Computed values

compound; space group; experiment; theory; result
BaTi4Te8; R-3m; -; r2SCAN+rVV10; "magnetisation 0.058 T; spin polarisation at Fermi level 86 %"
shandite Rh3Sn2S2; -; -; r2SCAN; "magnetisation 0.050 T; spin polarisation at Fermi level 5 %"
Fe3O4; P2/m; Fe3O4 (Fd-3m): saturation magnetisation 0.603 T (bulk value); r2SCAN+U; magnetisation 0.77 T
FeN2Se2; C2/m; -; r2SCAN+rVV10; "magnetisation 0.21 T; spin polarisation at Fermi level -37 %"
TaCo2Ni; R-3m; -; r2SCAN; "magnetisation 0.24 T; spin polarisation at Fermi level -68 %"
NaV2O4; Pmc2_1; -; r2SCAN+U; magnetisation 0.49 T
CuAu3F9; C222_1; -; r2SCAN; magnetisation 0.061 T
Cu3Co9O16; R3m; -; r2SCAN+U; "magnetisation 0.26 T; spin polarisation at Fermi level 100 %"